SiO2 (amorphous, surface OH: 4.1 nm⁻²), band of the bend of OH bonded to Si (mixed with the motion of the slab's own bonds; the 3rd highest in wavenumber of 3 such; one mode per cell) at the reacting site before the step O-H* + SiMe3(NEt2) → O-SiMe2(NEt2)* + CH4, supercell cross-section 1.5 nm² by PBEsol (remark: not checked against measurements; one small patch, and a learned potential made the glass; less sure, as it couples to atoms that were held) → IR intensity per cell with the field normal to the surface 14 km/mol